DFT results

formula	system	theory	remark	result
Cd_B-doped cubic BN (F-43m) at 1.56% B-site occupancy (1.3×10^21 cm^-3)	non-SOC calculation, ordered array of neutral impurities, host at its undoped r2SCAN lattice constants	HSE06 on r2SCAN geometries	not checked against measurements; one dopant per cell can't show mixed charge states	host-band free-carrier count per dopant 0.00
1.3×10²¹ cm⁻³ Ti-doped SiC (polytype 4H, P63mc, C-site dopant fraction 2.78%)	neutral dopant in a periodic supercell, quasi-cubic site with 4 Si neighbors, undoped r2SCAN lattice parameters, C_s site symmetry, without SOC	TASK on r2SCAN geometries	not checked against measurements	host-band free-carrier count per dopant 0.00
phosphorus-doped GaAs (F-43m) with a dopant concentration of 6.9×10²⁰ atoms/cm³ (3.12% of the arsenic replaced)	non-SOC calculation, ordered array of neutral impurities, host at its undoped r2SCAN lattice constants	HSE06 on r2SCAN geometries	not checked against measurements	host-band free-carrier count per dopant 0.00; calculated bandgap of the undoped material 1.304 eV; energy separation of filled and empty bands in the doped crystal at the calculated k-points 1.313 eV
MgZnO2 (Pmc21) with 12.5% of the Zn sites occupied by Zr (2.6×10²¹ cm⁻³)	ordered alloy supercell, periodic charge-neutral doping, pristine r2SCAN lattice constants, SOC not included	LAK on r2SCAN geometries	not checked against measurements; the host is distorted throughout the cell; one dopant per cell can't show mixed charge states	host-band free-carrier count per dopant 0.00
4H-SiC (P63mc) doped with 7.6×10²⁰ cm⁻³ Mg (1.56% of the C sublattice)	neutral charge state, periodic dopant images, hexagonal site coordinated by 4 Si, cell held at the pristine r2SCAN lattice, point symmetry m (Cs), SOC neglected	HSE06 on r2SCAN geometries	not checked against measurements; another form is close in energy, and other methods may prefer it; one dopant per cell can't show mixed charge states	host-band free-carrier count per dopant 0.00
arsenic-doped InSb (F-43m) with a dopant concentration of 4.5×10²⁰ atoms/cm³ (3.12% of the antimony replaced)	periodically arranged neutral impurities, cell dimensions from r2SCAN+rVV10 for the undoped crystal, no spin-orbit interaction	r²SCAN	not checked against measurements	host-band free-carrier count per dopant 0.00
GaAs (F-43m) with Hf on 1.56% of the Ga sites (3.4×10²⁰ cm⁻³)	periodic array of neutral dopants, at the undoped r2SCAN lattice, no spin-orbit coupling	TASK on r2SCAN geometries	not checked against measurements; one dopant per cell can't show mixed charge states	host-band free-carrier count per dopant 0.00
germanium-doped AlSb (F-43m) with a dopant concentration of 2.7×10²⁰ atoms/cm³ (1.56% of the aluminum replaced)	periodically arranged neutral impurities, cell dimensions from r2SCAN+rVV10 for the undoped crystal, no spin-orbit interaction	r²SCAN	not checked against measurements; one dopant per cell can't show mixed charge states	host-band free-carrier count per dopant 0.00
α-Ga2O3 (R-3c) containing 1.3×10²¹ cm⁻³ substitutional In on Ga sites (3.12% site fraction)	non-SOC calculation, ordered array of neutral impurities, host at its undoped r2SCAN lattice constants	TASK on r2SCAN geometries	not checked against measurements	host-band free-carrier count per dopant 0.00